Q: What does r2SCAN meta-GGA give for YNi3Zn2 (No. 65)?
A: The stiffness coefficient c11 is 199 GPa, the stiffness coefficient c12 is 94.5 GPa, the stiffness coefficient c13 is 85.4 GPa, the stiffness coefficient c22 is 197 GPa, the stiffness coefficient c23 is 105 GPa and the stiffness coefficient c33 is 242 GPa.

Task: estimate the r2SCAN meta-GGA result for La3Mg2In4 (No. 12).
Answer: stiffness coefficient c46 1.7 GPa

Q: What does r2SCAN meta-GGA give for Zn(HSO4)2 (No. 14)?
A: The stiffness coefficient c44 is 21.0 GPa, the stiffness coefficient c55 is 16.7 GPa, the stiffness coefficient c66 is 30.7 GPa, the stiffness coefficient c15 is 3.2 GPa, the stiffness coefficient c25 is 2.1 GPa and the stiffness coefficient c35 is -2.6 GPa.

Q: What does r2SCAN+U give for MnHfO4 (No. 13)?
A: The stiffness coefficient c46 is -14.2 GPa.

Q: What does r2SCAN+rVV10 give for C12H8Cl2N4Ni (No. 14)?
A: The stiffness coefficient c11 is 35.9 GPa, the stiffness coefficient c12 is 5.5 GPa, the stiffness coefficient c13 is 9.9 GPa, the stiffness coefficient c22 is 14.1 GPa, the stiffness coefficient c23 is 11.1 GPa and the stiffness coefficient c33 is 30.4 GPa.

Task: estimate the r2SCAN meta-GGA result for Ca8RhAu2 (No. 12).
Answer: stiffness coefficient c46 0.5 GPa

Q: What does r2SCAN+rVV10 give for C18H18Cu3N18Na2O6 (No. 2)?
A: The stiffness coefficient c44 is 9.1 GPa, the stiffness coefficient c55 is 7.8 GPa, the stiffness coefficient c66 is 13.5 GPa, the stiffness coefficient c14 is 3.6 GPa, the stiffness coefficient c15 is 1.7 GPa and the stiffness coefficient c16 is -4.7 GPa.

Task: estimate the r2SCAN meta-GGA result for TmZn3 (Pnma).
Answer: stiffness coefficient c11 123 GPa, stiffness coefficient c12 61.6 GPa, stiffness coefficient c13 65.4 GPa, stiffness coefficient c22 158 GPa, stiffness coefficient c23 48.6 GPa and stiffness coefficient c33 145 GPa